free-standing (111) slab of polar orthorhombic (Pca21) HfO$_2$ with 8 cation layers, 4 adsorbed H$_2$O per face in a 45 Å² cell, negative face given 1 H⁺ taken from the positive face, polar direction c / r2SCAN+rVV10 (remark: not checked against measurements) / effective coordination number in cation layer 1 (counted from the polarization's positive face): 6.8 / effective coordination number in cation layer 2 (counted from the polarization's positive face): 6.8 / effective coordination number in cation layer 3 (counted from the polarization's positive face): 6.8 / effective coordination number in cation layer 4 (counted from the polarization's positive face): 6.8 / effective coordination number in cation layer 5 (counted from the polarization's positive face): 6.8 / effective coordination number in cation layer 6 (counted from the polarization's positive face): 6.8
T-phase (P42/nmc) ZrO$_2$ (001) film with 6 layers of metal ions and vacuum on both sides, indices referred to a 3.6 × 3.6 × 5.2 Å cell, 1 O adsorbed as peroxide per 26 Å² surface cell on each side / r2SCAN+rVV10 (remark: not checked against measurements) / effective coordination number in cation layer 1 (counted from the surface, mean of both faces): 5.9 / effective coordination number in cation layer 2 (counted from the surface, mean of both faces): 6.3 / effective coordination number in cation layer 3 (counted from the surface, mean of both faces): 6.4
free-standing (011) slab of polar orthorhombic (Pca21) Hf$_{0.5}$Zr$_{0.5}$O$_2$ with 8 cation layers, polarization along c, Hf and Zr on alternating planes, (1×2) surface cell of 75 Å² with 1 extra F⁻ on the positive side and 1 F on O sites on the negative side / r2SCAN+rVV10 (remark: not checked against measurements) / effective coordination number in cation layer 1 (counted from the polarization's positive face): 5.7 / effective coordination number in cation layer 2 (counted from the polarization's positive face): 6.5 / effective coordination number in cation layer 3 (counted from the polarization's positive face): 6.4 / effective coordination number in cation layer 4 (counted from the polarization's positive face): 6.6 / effective coordination number in cation layer 5 (counted from the polarization's positive face): 6.4 / effective coordination number in cation layer 6 (counted from the polarization's positive face): 6.3